Simulation summary

When the sulfur-sulfur pair (S_Si–S_Si) in Si (charge state +1, total spin 1/2, approximate point group D3d (-3m)) is calculated with hybrid DFT (HSE06) (remark: probably depends on the cell's size; sensitive to the k-mesh), the net spin on all the S atoms is 0.04 electrons and the net spin on all the Si atoms is 0.96 electrons.